Task: estimate the LDA result for Cu6Se (copper selenide) (No. 166).
Answer: electronic density of states near the Fermi level (within about 0.2 eV) 0.238 states/eV per atom